Simulation summary

| compound | space group | system | functional | remark | electron affinity [eV] |
|---|---|---|---|---|---|
| LiPrO2 | P21/c | (102) surface, ending in PrO over O, from the bulk band edges | HSE06 | 4f levels left out | 0.1 |